First-principles data

r2SCAN predicts that Ni2CoSi (F-43m) has a bulk modulus B of 247 GPa.
PBEsol+DMFT predicts that Ni8CuAu3 (P-6m2) has a maximum dynamically screened moment of a d shell in the paramagnetic state of 0.440 μ_B, a largest instantaneous d-electron local moment of 1.034 μ_B and a mass enhancement m*/m of 2.660.
BEEF-vdW gives Mg2VTaN4 (P2/m) a net magnetic moment μ of 0.0 μB per atom.
r2SCAN predicts that LaNiNb2O7Br (P4/mmm) has a volume per atom of 15 A^3/atom.
LDA gives trinickel tetraselenide (Ni3Se4) (Fd-3m) (+0.5% biaxial strain in the (001) plane) a N(E) within ~0.4 eV of E_F of 0.660 states/eV per atom.
r2SCAN gives NaCl-type neptunium nitride (remark: doubtful) an E_form of -1.6 eV per atom. In the lab, NpN (Fm-3m) shows a formation enthalpy of -305 kJ/mol (298.15 K, assessed value, from vaporisation data near 2000 K, vapour pressure measurements).
PBEsol gives NbMo2O8 (C2/m) a N(E) within ~0.4 eV of E_F of 0.229 states/eV per atom.
MACE-MPA-0 (machine-learned potential) gives BaCaCu4O6 (Pmm2) an E_form of -1.4 eV per atom.
r2SCAN predicts that OsBi6O12 (R-3) (at 12 GPa) has a N(E) within ~0.4 eV of E_F of 0.298 states/eV per atom.
ωB97X predicts that HF3 (P21/m) has a computed electronic band gap of 11.4 eV.
SCAN predicts that HfZrTi2As2 (Cmmm) (remark: doubtful: it includes the strain energy of another functional's geometry) has a ΔE vs. I4mm order of 0.146 meV per atom.
PBEsol gives RuPd3Pt2Si3 (Amm2) a volume per atom of 14 A^3/atom.
r2SCAN gives HfSe2 (Pca21) a directional harmonic mean hole mass ⟨1/m_h*⟩⁻¹ of 0.290 m0.
PET-OMat-S (machine-learned potential) predicts that Fe4Rh (I4/m) has a bulk modulus B of 154 GPa.
r2SCAN predicts that La2FeTe (R-3m) has a N(E) within ~0.2 eV of E_F of 0.750 states/eV per atom, a mean Fermi velocity ⟨v_F⟩ of 2.912 10⁵ m/s, a spin polarisation near the Fermi level of -14.18 %, a Voigt–Reuss–Hill shear modulus of 14.01 GPa, a Hill-averaged Young's modulus of 37.87 GPa and an elastic modulus C11 of 61.58 GPa.
HSE06 gives Cu2GeTe3 (Imm2) a computed electronic band gap of 0.0 eV.
r²SCAN+D3(BJ) predicts that TiSn2NbSe8 (P3m1) (-3% biaxial strain in the (0001) plane) has an a-axis length of 3.572 angstrom, a unit cell dimension c of 25.12 angstrom, a crystallographic density D_x of 6.041 g/cc, a mean nearest-neighbour (NN) spacing of 2.614 angstrom, a shortest Se nearest-neighbour distance of 2.554 angstrom and a largest Se–ligand distance in the first coordination shell of 2.646 angstrom.
PET-OMat-S (machine-learned potential) gives NbCrMo2C2N2 (P-3m1) (+1.5% uniaxial strain along [11-20]) a strain energy of 3.145 meV per atom and a stress along the uniaxial loading direction (positive for tension) of 6.633 GPa.
MS0 predicts that UMn2Ge2 (I4/mmm) (remark: doubtful: the average over energy may be far from the value at the Fermi level itself, and can even change the other way) has a N(E) within ~0.2 eV of E_F of 1.157 states/eV per atom.
r2SCAN gives K2PtI3Br (Amm2) an E_form of -1.2 eV per atom.
r2SCAN predicts that Zr2TiCo2Si3 (Cmc21) has a largest Si–ligand distance in the first coordination shell of 2.949 angstrom.
PBEsol predicts that ordered SrSn0.75Si0.25 (Pmm2) (+1.5% uniaxial strain along [001]) has a N(E) within ~0.2 eV of E_F of 0.461 states/eV per atom, a strain energy of 1.345 meV per atom and a stress along the uniaxial loading direction (positive for tension) of 0.871 GPa.
LDA gives SnGe2STe2 (P-3m1) (at 1 GPa) a computed electronic band gap of 0.0 eV.
PBEsol predicts that Ag3NbS3Te (R3m) has a volume per atom of 27 A^3/atom.
HSE06 predicts that Cu2CdCl4 (I-42m) (on the lattice of Cu2ZnCl4) has a computed smallest direct gap of 2.575 eV.
EAM (force field) gives NiAg2Cu4 (R3m) a Voigt–Reuss–Hill shear modulus of 29.63 GPa, a Hill-averaged Young's modulus of 81.96 GPa, an elastic modulus C11 of 153.4 GPa, an elastic modulus C12 of 89.27 GPa, an elastic modulus C13 of 89.63 GPa and an elastic modulus C33 of 224.3 GPa.
PBEsol predicts that Al2CuAgO4 (P-6m2) has a Voigt–Reuss–Hill shear modulus of 70.81 GPa, a Hill-averaged Young's modulus of 187.4 GPa, an elastic modulus C11 of 302.9 GPa, an elastic modulus C12 of 82.04 GPa and an elastic modulus C13 of 82.94 GPa.
r2SCAN predicts that Ni2CuSn (Fm-3m) (-3% biaxial strain in the (111) plane, other dimensions held) has a computed electronic band gap of 0.0 eV.
PBEsol predicts that strontium zinc oxide (SrZnO2) (P4/mmm) has a lowest q = 0 optical phonon frequency ν_opt (minus sign if imaginary) of -242.9 cm⁻¹.
PBEsol+U predicts that GdSbO4 (P2/c) has a maximum local spin moment of 6.848 μ_B.
PET-OMat-S (machine-learned potential) gives Ca5Ga2As4 (Cmce) (remark: without LO-TO splitting) a top zone-centre optical mode of 247 cm⁻¹.
SCAN predicts that ScPd (Cmmm) has a computed electronic band gap of 0.0 eV. Experimentally, ScPd (CsCl type, Pm-3m) has a band gap of 0 eV (a metal, no gap).